{"compound": "LiRhTiO4", "space_group": "Imma", "method": "r2SCAN", "calculated density [g cm⁻³]": 4.98, "E_hull (compound itself excluded from the hull) [meV atom⁻¹]": -3, "E_coh [eV atom⁻¹]": 5.56, "measured": "LiRhTiO4 (spinel, Fd-3m): density = 4.94 g/cm³ (X-ray)"}